formula & theory & remark & result \\
\hline
Ta$_{5}$B$_{6}$/ZnO(10$\bar{1}$0) interface & r2SCAN with HSE06 band edges & this method failed its lab check & barrier height Φ$_{Bn}$ 0.02 eV; barrier height Φ$_{Bp}$ 2.48 eV \\
Fmmm Cs2P3(111) on Pnma GeS(100) & r2SCAN+rVV10 & - & ideal work of separation 0.38 J m⁻²; d$_{min}$ (film–substrate) 2.54 Å; interface dipole Δ -1.62 eV \\
P63/mmc Ta4AlC3(0001) on Pna21 CdP2(100) & r2SCAN+rVV10 & this method failed a lab check: work of separation & ideal work of separation 2.29 J m⁻² \\
AlN(11$\bar{2}$0) (P6$_{3}$mc) covered by Bi$_{2}$GeTe$_{4}$(0001) (R$\bar{3}$m) & r2SCAN+rVV10 & - & ideal work of separation 0.45 J m⁻²; d$_{min}$ (film–substrate) 2.88 Å; interface dipole Δ -0.43 eV \\